First-principles data

Q: What does PBE give for ZrTiSi [P-62m]?
A: The formation energy from the elements is -0.81 eV/atom.